{"compound": "bare (100) face of TiN vs. amorphous SiO2 with 4.1 OH per nm²", "system": "initial uptake of tricarbonyl(trimethylenemethane)ruthenium after the inhibitor (dimethylamino)trimethylsilane (100 Pa; a layer with a one-molecule gap in each cell wherever it stays), p_precursor = 10 Pa", "method": "transition-state theory on r²SCAN+rVV10 (no better than guessing on published processes)", "remark": "this method missed its lab check on sticking probabilities; first steps on ideal surfaces, not a film's selectivity; one patch of a glass that a learned potential made; the limits are for a further step that takes 1 s or no time; the reference surface relaxed to a lower form; the slab has a lower form; this approach missed its lab check on selectivity; uptake on SiO2 is rough", "lower bound on log₁₀(r_TiN(100)/r_SiO2) at 250 °C": 12.1, "upper limit of log10 of the uptake rate on TiN(100) over that on SiO2 at 250 °C": 17.4}